First-principles data

SnBi4S7 (Cm)
functional: PBEsol+D3
calculated smallest direct gap: 0.542 eV

HfO3 (Cmcm)
functional: HSE06+D3(BJ)
calculated smallest direct gap: 5.535 eV